Q: What does rev-vdW-DF2 give for SiH3/Ir(111) with 3.1 acac nm⁻² preadsorbed (1.61 nm² cell, acac: acetylacetonate) (remark: this method missed its lab check on clean surfaces; a bond is so stretched that an adsorbate may be little more than its pieces; the layer rearranges into a higher form than its reference, and a lower one may exist; the layer has a lower arrangement that the search missed; the search may have missed a lower arrangement of the layer)?
A: The ΔE_f [SiH4(g)/H2(g) reference] is -1.69 eV.

Task: estimate the RPBE//rev-vdW-DF2 result for MoCl adsorbed on Mo(110) precovered with 23.2 B per nm² (1.12 nm² cell) (remark: the same calculation in rev-vdW-DF2 missed its lab check on clean surfaces).
Answer: reaction energy of formation from solid molybdenum, gaseous HCl and gaseous H2 -3.00 eV and adsorption energy relative to that on the clean surface (positive = destabilized) -2.56 eV

Q: What does optB88-vdW//rev-vdW-DF2 give for CHCHCHCHCC(ads) on Cu(111) (remark: the same calculation in rev-vdW-DF2 missed its lab check)?
A: The ΔE_f [CH4(g)/H2(g) reference] is 9.02 eV.

Task: estimate the rev-vdW-DF2 result for Hf(NH2)(HF)F(ads) on HfN(100) with Hf/N termination (remark: this method missed its lab check; the program warned about an electronic state; some starts fell apart, so it may be short-lived).
Answer: ΔE_f [Hf(s), HF(g), NH3(g), H2(g) reference] -3.87 eV